Simulation summary

With rVV10, we obtain for CdGa2SnO6 in P-3m1 (remark: without LO-TO splitting) a highest zone-center phonon of 712 cm⁻¹.
Calculations on silicon ditelluride in Ibam (-1.5% (001) biaxial strain) with r²SCANh yield a calculated band gap of 0.76 eV.